DFT results

| Crystal | Symmetry | Case | Method | Density of states within about 0.4 eV of the Fermi energy [states/eV per atom] |
|---|---|---|---|---|
| In4NAs2Sb | Pmm2 | C substituting for As (site 1 of 2), 25% C | PBEsol | 0.213 |